First-principles data

[r2SCAN with HSE06 band edges] ZrO2 (space group Pca21), interstitial Ti (remark: a lower state may be missing; less sure for a partly filled d or f shell; the host's gap may be too narrow): transition level above valence band (+4/+3) = 2.78 eV, transition level below conduction band (+4/+3) = 2.72 eV, transition level above valence band (+3/+2) = 3.26 eV, transition level below conduction band (+3/+2) = 2.23 eV
[r2SCAN on r2SCAN+rVV10 geometries] bare Ru(0001) surface, Co atom (in C6H5CoO; bonded to 6 C, and to 3 Ru of the surface) of reacted CoCp(CO)2 (split into C6H5CoO (on Ru) and CO (on Ru)), θ = 0.99 nm⁻² (remark: other products may be lower): Bader charge of Co (ground state) = 0.45 e, Bader charge of Co (with the core hole, counting its charge) = 0.32 e, adsorbate's gain of Bader electrons with the core hole (which overstates the charge transfer) = 1.02
[HSE06-D3(BJ)//r2SCAN+rVV10] amorphous Si3N4, surface groups: 4.3 NH2/nm² + 4.3 NH/nm², reaction N-H* + MoO2Cl2 → N-MoO2Cl* + HCl at a full inhibitor layer of butyltrihydroxysilane (bound by Si(nBu)(OH)3 + NH2* → SiC4H11O3* + NH3; 3.4 per nm²), less one molecule per cell,, surface cell area 1.16 nm² (remark: not checked against measurements; an unconfirmed saddle; its edge-sharing tetrahedra may be unusually reactive; one patch of a glass that a learned potential made; the reference layer relaxed to a lower form; the slab has a lower form): transition-state energy (relative to the separated reactants) = -1.07 eV, activation barrier (from the adsorbed state) = 0.31 eV
[r2SCAN+rVV10 on rescaled rev-vdW-DF2 geometries] substitutional P at a site 3.9 Å below the Pd(100) surface (remark: the same calculation in rev-vdW-DF2 missed its lab check on pure metals): substitution energy (P taken from gaseous PH3 minus 3/2 H2, Pd returned to solid Pd) = -1.21 eV
[RPBE + defect scattering theory] PtAl (space group P213), Cl on Al's site (remark: not checked against measurements; only the initial slope, as a whole at.% may add far less): residual resistivity in the dilute limit = 120 μΩ cm per at.%
[r2SCAN+rVV10] non-polar orthorhombic (Pbcn) HfO2 with Si on 6.25% of the cation sites and uncompensated vacancies on 1.56% of the O sites, stress-free, one quasi-random Hf30Si2O63 cell (remark: not checked against measurements): shortest edge of the pseudocubic cell = 4.918 Å, middle edge of the pseudocubic cell = 5.101 Å, longest edge of the pseudocubic cell = 5.534 Å
[r2SCAN+rVV10] FSG (SiOF) with 7 at.% F (modeled as Si36F8O68), one N2 molecule, one cell's permeation bottleneck, transition state, inside a 9 Si/9 O ring, center 1.68 Å from the nearest original glass atom position, tightest contact 2.48 Å from N to F (remark: the glass is a bond-switching model): harmonic wavenumber of the guest with the glass held still (highest mode) = 2490 cm-1, harmonic wavenumber of the guest with the glass held still (2nd highest mode) = 280 cm-1, harmonic wavenumber of the guest with the glass held still (3rd highest mode) = 260 cm-1, harmonic wavenumber of the guest with the glass held still (4th highest mode) = 180 cm-1, harmonic wavenumber of the guest with the glass held still (5th highest mode) = 130 cm-1
[r2SCAN meta-GGA] Ni3Al (space group Pm-3m), interstitial F (F_i), most favorable position, F surrounded by 1 Al and 3 Ni atoms (remark: run without spin, though r2SCAN would give the crystal moments): shortest F-Al distance = 1.75 Å, shortest F-Ni distance = 1.89 Å, distance of F from the nearest ideal Al site = 1.44 Å